First-principles data

| Compound | Symmetry | Theory | Remark | E_mix (ref. La3IrO7 and Y3IrO7, both Cmcm) [meV/atom] |
|---|---|---|---|---|
| LaY5Ir2O14 | C2/m | r2SCAN+rVV10 | doubtful: it includes the strain energy of another functional's geometry | -16.04 |